Simulation summary

With HSE06 ΔSCF on r2SCAN+rVV10 geometries, we obtain for a Br atom (bonded to H, and to Al of the surface; donating an H bond to F) of intact adsorbed HBr on AlN(0001) with 0.75 F per top-layer Al atom (1.00 nm⁻² coverage) (remark: its lab check passed, but had no case like this; the slab has an unscreened polarization field; the slab's own field lowers the top's lines by roughly 0.55 eV against the substrate's; at best metastable, as a reacted form is lower; a bond of the surface opens) a BE(Br 3d5/2) relative to E_vac of the surface prior to adsorption (single-line experimental calibration) of 76.90 eV.
Calculations on a Br atom (in Br3Ti; bonded to Ti, and to 3 Ru of the surface) of reacted TiBr4 (split into Br3Ti (on O and Ru) and Br (on Ru)) on (2×2)-O_hcp/Ru(0001) at θ_O = 0.25 (0.99 nm⁻² coverage) with r2SCAN ΔSCF on r2SCAN+rVV10 geometries (remark: its lab check passed, but had no case like this; other products may be lower) yield a Br 3d5/2 core-level binding energy (CLBE, Fermi-level reference, aligned to one measured peak) of 69.41 eV.